DFT results

Compound  System  Functional  Remark  Molecular adsorption energy (negative if bound) [eV]
methylated amorphous SiO2 (a model of SiOCH), with 2.8 Si-CH3 and 1.4 OH per nm², carrying the product of O-H* + Ru(EtCp)2 → O-Ru(EtCp)* + EtCpH  H2 adsorbed, 1.45 nm² surface unit cell  r2SCAN+rVV10  not checked against measurements; one patch of a glass that a learned potential made; the precursor's own reaction is doubtful; the slab may have a lower form  -0.53